Simulation summary

When N<sub>2</sub>H<sub>4</sub>(ads) → NH<sub>2</sub>NH(ads) + H(ads) on Mo(321) at a CO precoverage of 9.0 nm⁻² (1.11 nm² cell) is calculated with RPBE//rev-vdW-DF2 (remark: the layer has a lower arrangement that the search missed; counts from the reactant's rearranged layer; the search may have missed a lower arrangement of the layer), the coverage-induced shift of the transition-state energy from its clean-surface value, both relative to the gas phase is 0.37 eV. When the dissociation of adsorbed SiHCl<sub>3</sub> into adsorbed SiHCl<sub>2</sub> and adsorbed Cl on the Si-terminated (111) surface of NiSi<sub>2</sub> precovered with 8.7 Cl per nm² (1.15 nm² cell) is calculated with RPBE//rev-vdW-DF2 (remark: the barrier may be too high, as the path starts above the reactants' lowest state; the surface itself rearranges; the layer rearranges into a higher form than its reference, and a lower one may exist; it binds differently on the clean surface), the coverage-induced shift of the transition-state energy from its clean-surface value, both relative to the gas phase is 3.45 eV.